Crystal & Case & Theory & Remark & O 1s XPS peak position on a binding-energy scale zeroed at the adsorbate-free surface's vacuum level and calibrated with one measured line [eV] & Binding energy offset of the oxygen 1s photoemission peak from the substrate's own peak [eV] \\
\hline
hydroxylated m-HfO2(-111) slab with 2.3 singly coordinated and 2.3 bridge-bonded OH groups per nm² of surface & surface O atom (bonded to H and 2 Hf, and to Hf of the adsorbate; 0.5 Å below the adsorbate-free surface's top heavy atom) beside reacted HfI4 (split into HfI3 (on Hf and O) and I (on Hf)), adsorbed at a surface density of 0.76 × 10¹⁴ per cm² & HSE06 ΔSCF on r2SCAN+rVV10 geometries & its lab check passed, but had no case like this; other products may be lower & 537.45 & 2.25 \\